Simulation summary

compound, space group, theory, remark, alloy formation enthalpy from the P3m1 parent compounds InGa3P3Sb and InAl3P3Sb [meV per atom]
monoclinic ordered In0.25Al0.375Ga0.375P0.75Sb0.25, Cm, DFT (LDA), doubtful: it includes the strain energy of another functional's geometry, 2.746